Simulation summary

(01-12) surface of InF3, reaction In* + F* + H(Me2amd)(g) → In(Me2amd)* + HF(g) (Me2amd = N,N'-dimethylacetamidinate) at a top In atom (originally bonded to 6 F), cell area 1.17 nm²
functional: ωB97M-V//r2SCAN+rVV10
remark: not checked against measurements
energy change on ligand uptake: -0.77 eV

chlorine-terminated m-HfO2(-111) with a Cl surface density of 9.2 nm⁻², reaction Hf(Me2amd)2* + Cl* + H(Me2amd)(g) → Hf(Me2amd)3* + HCl(g) (Me2amd = N,N'-dimethylacetamidinate) at a top Hf atom (originally bonded to 4 O and 3 Cl), cell area 1.31 nm²
functional: HSE06-D3(BJ)//r2SCAN+rVV10
remark: not checked against measurements; includes the strain of a crowded layer; may include a rearrangement of the surface
energy change on ligand uptake: 0.52 eV

α-AlF3(01-12) carrying one AlF3 adspecies, reaction Al(hfac)2* + F* + Hhfac(g) → Al(hfac)3* + HF(g) at the added Al atom (originally bonded to 5 F), cell area 1.92 nm²
functional: RPBE//r2SCAN+rVV10
remark: not checked against measurements; a state may be metastable; crowded by its periodic images
energy change on ligand uptake: 1.08 eV

HfF4(100), reaction Hf* + F* + Hacnac(g) → Hf(acnac)* + HF(g) (acnac = 4-iminopent-2-en-2-olate) at a top Hf atom (originally bonded to 6 F), 1.52 nm² cell
functional: r2SCAN+rVV10
remark: not checked against measurements
energy change on ligand uptake: -1.18 eV

(010) surface of YF3, reaction Y* + F* + H(Me2amd)(g) → Y(Me2amd)* + HF(g) (Me2amd = N,N'-dimethylacetamidinate) at a top Y atom (originally bonded to 8 F), cell area 1.66 nm²
functional: ωB97M-V//r2SCAN+rVV10
remark: not checked against measurements
energy change on ligand uptake: 0.67 eV

β-ZrF4(100) carrying one extra ZrF4 formula unit, reaction ZrCl2* + F* + SiCl4(g) → ZrCl3* + SiFCl3(g) at the added Zr atom (originally bonded to 6 F), cell area 1.54 nm²
functional: RPBE//r2SCAN+rVV10
remark: not checked against measurements
energy change on ligand uptake: -0.15 eV

LaF3(0001), reaction La* + F* + Ga(NMe2)3(g) → La(NMe2)* + GaF(NMe2)2(g) at a top La atom (originally bonded to 9 F), 1.33 nm² cell
functional: RPBE//r2SCAN+rVV10
remark: not checked against measurements
energy change on ligand uptake: 1.33 eV

bare anatase TiO2 (101) slab, reaction Ti* + Hacac(g) → Ti(acac)* + H* (on O) at a top Ti atom (originally bonded to 5 O), cell area 1.55 nm²
functional: rev-vdW-DF2//r2SCAN+rVV10
remark: not checked against measurements
energy change on ligand uptake: -1.19 eV

(01-12) GaF3 with one additional GaF3 unit, reaction Ga* + F* + Al(CH3)3(g) → Ga(CH3)* + AlF(CH3)2(g) at the added Ga atom (originally bonded to 6 F), cell area 2.01 nm²
functional: r2SCAN+rVV10
remark: not checked against measurements
energy change on ligand uptake: -1.61 eV

F-covered amorphous Al2O3 (7.2 F atoms/nm²), reaction Al* + F* + CH3OH(g) → Al(OCH3)* + HF(g) at a top Al atom (originally bonded to 2 O and 2 F), cell area 1.11 nm²
functional: rev-vdW-DF2//r2SCAN+rVV10
remark: not checked against measurements; one patch of a glass that a learned potential made; the surface is metastable, as it has a lower form
energy change on ligand uptake: 0.15 eV

fluorinated bixbyite In2O3(111), with 3.4 F per nm², reaction In* + F* + HNMe2(g) → In(NMe2)* + HF(g) at a top In atom (originally bonded to 3 O and 3 F), 1.78 nm² cell
functional: RPBE//r2SCAN+rVV10
remark: not checked against measurements
energy change on ligand uptake: 1.32 eV

fluorinated monoclinic ZrO2(-111), with 18.0 F per nm², reaction Zr(NMe2)3* + F* + HNMe2(g) → Zr(NMe2)4* + HF(g) at a top Zr atom (originally bonded to already come out onto the surface, 6.4 Å from its site, and has 6 F), in a rebuilt form of the surface, 1.33 nm² cell
functional: r2SCAN+rVV10
remark: not checked against measurements; a state may be metastable; includes a rearrangement of the surface; the surface has many rebuilt forms, and lower ones may exist; the surface is metastable, as it has a lower form
energy change on ligand uptake: 0.66 eV

β-ZrF4 (-111) facet, reaction Zr(acac)3* + F* + Sn(acac)2(g) → Zr(acac)4* + SnF(acac)(g) at a top Zr atom (originally bonded to 6 F), cell area 1.80 nm²
functional: rev-vdW-DF2//r2SCAN+rVV10
remark: not checked against measurements; a state may be metastable
energy change on ligand uptake: 0.37 eV

LaCl3(10-10), reaction La(CH3)2* + Cl* + CH4(g) → La(CH3)3* + HCl(g) at a top La atom (originally bonded to 8 Cl), 1.96 nm² cell
functional: ωB97M-V//r2SCAN+rVV10
remark: not checked against measurements
energy change on ligand uptake: 3.45 eV

fluorinated w-ZnO(10-10) (11.9 F/nm²), reaction Zn(py)* + pyridine(g) → Zn(py)2* (py = pyridine) at a top Zn atom (originally bonded to 4 F and 1 O), cell area 1.34 nm²
functional: rev-vdW-DF2//r2SCAN+rVV10
remark: not checked against measurements; a state may be metastable; the surface is metastable, as it has a lower form
energy change on ligand uptake: -1.41 eV

Cu(111) surface with an adatom, reaction Cu* + Hacac(g) → Cu(acac)* + 0.5 H2(g) at the added Cu atom (originally bonded to 3 Cu), cell area 1.37 nm²
functional: r2SCAN+rVV10
remark: not checked against measurements
energy change on ligand uptake: -1.20 eV

NiCl2(10-14), reaction Ni* + PEt3(g) → Ni(PEt3)* at a top Ni atom (originally bonded to 5 Cl), 1.44 nm² cell
functional: RPBE//r2SCAN+rVV10
remark: not checked against measurements
energy change on ligand uptake: -0.65 eV

ZnF2(110) with one added ZnF2 unit, reaction Zn* + F* + HCl(g) → ZnCl* + HF(g) at the added Zn atom (originally bonded to 5 F), 1.65 nm² cell
functional: rev-vdW-DF2//r2SCAN+rVV10
remark: not checked against measurements
energy change on ligand uptake: -0.43 eV

fluorinated β-Ga2O3(010), with 11.6 F per nm², reaction Ga* + F* + HCOOH(g) → Ga(HCOO)* + HF(g) at a top Ga atom (originally bonded to 3 F and 2 O), 1.37 nm² cell
functional: rev-vdW-DF2//r2SCAN+rVV10
remark: not checked against measurements; the surface is metastable, as it has a lower form
energy change on ligand uptake: -0.89 eV

(10-14) surface of CoCl2, reaction Co(THF)* + THF(g) → Co(THF)2* at a top Co atom (originally bonded to 5 Cl), cell area 1.49 nm²
functional: ωB97M-V//r2SCAN+rVV10
remark: not checked against measurements
energy change on ligand uptake: -0.50 eV

SnF4(001), reaction Sn* + NH3(g) → Sn(NH3)* at a top Sn atom (originally bonded to 6 F), 1.65 nm² cell
functional: ωB97M-V//r2SCAN+rVV10
remark: not checked against measurements
energy change on ligand uptake: -1.43 eV

fluorinated (111) surface of cubic bixbyite Y2O3, 3.1 F atoms/nm², reaction Y(CH3)2* + F* + Al(CH3)3(g) → Y(CH3)3* + AlF(CH3)2(g) at a top Y atom (originally bonded to 3 O and 3 F), cell area 1.94 nm²
functional: ωB97M-V//r2SCAN+rVV10
remark: not checked against measurements; a state may be metastable
energy change on ligand uptake: 0.93 eV

pristine NiO(100) surface, reaction Ni(CH3COO)* + CH3COOH(g) → Ni(CH3COO)2* + H* (on O) at a top Ni atom (originally bonded to 5 O), cell area 1.38 nm²
functional: rev-vdW-DF2//r2SCAN+rVV10
remark: not checked against measurements
energy change on ligand uptake: -0.72 eV

(10-14) surface of MgCl2, reaction Mg* + PMe3(g) → Mg(PMe3)* at a top Mg atom (originally bonded to 5 Cl), cell area 1.56 nm²
functional: r2SCAN+rVV10
remark: not checked against measurements
energy change on ligand uptake: -1.11 eV